Computed values

- Si-rich a-SiN:H with 13 at.% H (Si₅₂N₅₆H₁₆ model), reaction Si-N + NH3 → Si-NH2 + H-N of one molecule with one Si-N bond, at one 1.83 Å bond picked for a low product, with the attacked Si bonded to 3 N and 1 Si, and the leaving N to 3 Si at angles of 114° and 125° to the bond: r²SCAN on r²SCAN+rVV10 geometries (remark: barely checked against measurements; the glass is a bond-switching model; probably about 0.2 eV too low, to judge by coupled cluster on molecules) energy of the transition state with respect to the separated reactants (free molecule and glass) 0.94 eV, energy barrier relative to the most stable pre-reaction complex at the bond 1.20 eV
- the aqueous half-reaction [Fe(CN)3(H2O)3] + e⁻ ⇌ [Fe(CN)3(H2O)3]⁻, ligand, in any protonation state: cyanide: LC-ωPBE-D3(BJ)/SMD//B3LYP-D4 with no outer waters and a literature proton hydration energy (remark: the same calculation in ωB97M-V/SMD missed its lab check; the method's mean absolute error on like measurements is 0.44 V; a species may have a lower form) standard half-cell reduction potential versus SHE 0.48 V
- an O vacancy in amorphous Ga-Zn oxide (Ga:Zn = 1:2), 156-atom sample no. 4: DFT-r2SCAN (remark: a learned potential made the glass; not checked against measurements; the RPA puts such levels lower in energy) (+2/0) charge transition level below the conduction band minimum, between the most stable site of each charge state -0.17 eV
- Si(100)(2×1) with 0.5 ML NH₂ and 0.5 ML H paired on each dimer, with NH₂ confined to one side of the row, C atom (in C2H4O2; bonded to 3 H and C) of reacted acetic acid (inserted into a surface Si-Si bond), adsorbate coverage of 0.85 per nm²: HSE06 ΔSCF on r²SCAN+rVV10 geometries (remark: not checked against measurements; other products may be lower) C 1s XPS chemical shift referenced to the C atom bonded to C and 3 H in the free AcOH molecule -2.28 eV
- acid-assisted hydrolytic rupture of the Si–F bond in SiH(SiH₃)₂–F (a cluster mimicking halogen-etched silicon) by the H₃O⁺ ion in aqueous media, 3 extra explicit H2O, [etchant] = 1 M, associative pathway: LC-ωPBE-D3(BJ)/SMD//B3LYP-D4 (remark: this method missed its lab check; probably too high, as the hydronium must stay beside the bond) free energy of activation ΔG_act (25 °C, max. rise from reactants or any prior minimum) 85.9 kJ/mol, lg(k/s⁻¹) per bond from Eyring theory at 25 °C and c(etchant) = 1 mol/L -2.3
- gas-phase reaction CaMe2 → CaMe + Me: ωB97M-V//PBE0-D3(BJ) in PySCF (remark: not checked against measurements) bond dissociation enthalpy at 298 K 219.1 kJ/mol
- gas-phase dissociative ionization e⁻ + AlH(SMe) → AlH⁺ + SMe + 2 e⁻: ωB97M-V//ωB97X-D3(BJ) (remark: not checked against measurements) thermodynamic energy threshold E_thr at 0 K 10.43 eV
- single gas-phase pair of neutral He and Zr atoms, most stable electronic state found within the spin-unrestricted approach: scalar-relativistic r²SCAN ⟨S²⟩(R = 0.07 Å) 12, ⟨S²⟩(R = 0.1 Å) 12, ⟨S²⟩(R = 0.125 Å) 6.00, ⟨S²⟩(R = 0.15 Å) 6.00, ⟨S²⟩(R = 0.2 Å) 12, ⟨S²⟩(R = 0.25 Å) 12
- TiSi₂ in Fddd, titanium-site iron (Fe_Ti), chemical potentials bounded by the elemental phases or spontaneous vacancy formation, competing compounds not considered: DFT-r2SCAN (remark: not checked against measurements) dissolution energy of Fe from bulk Fe (Ti-rich) 2.03 eV, dissolution energy of Fe from bulk Fe (Si-rich) 0.45 eV
- o-Hf₀.₅Zr₀.₅O₂(100)/a-SiO₂ heterostructure, Hf atom (bonded to 6 O at 2.05 to 2.10 Å; 2.2 Å from the defect's centre; 4.1 Å into the orthorhombic Hf0.5Zr0.5O2 from the interface) at an O vacancy (charge +2; 5.7 Å into the orthorhombic Hf0.5Zr0.5O2 from the interface) in a stack: PBEsol ΔSCF on HSE06 geometries (remark: atoms' shifts narrowly missed their lab check; one small model of the interface; the alloy is an ordered stand-in; atoms move off their sites; the defect has rebonded away from its first site; the frozen core made Hf's shifts 21% too large in test molecules) XPS binding-energy shift of Hf 4f from the same atom's defect-free value 0.38 eV, initial-state component of the Hf 4f CLS vs. the same atom in the defect-free cell 0.39 eV, final-state component of the Hf 4f CLS vs. the same atom in the defect-free cell -0.01 eV
- bare monoclinic HfO₂(001) substrate, ordered monolayer of the thiol C4H10S (R-SH → RS* + H*, R = butyl, H* on a surface anion), coverage 2.53 molecules nm⁻², 2 per surface cell: r²SCAN+rVV10 on rev-vdW-DF2 geometries (remark: this kind of calculation missed its lab check; such changes were mostly too negative) surface-dipole contribution to the work function change on coating (vacuum-level step, no band bending) -1.00 eV
- gas-phase reaction SiCl3OCH(CH2N(CH3)2)(CH3) → SiCl3OC(CH2)(CH3) + HN(CH3)2: rev-vdW-DF2//PBE0-D3(BJ) (remark: not checked against measurements) reaction enthalpy at 298 K 75.6 kJ/mol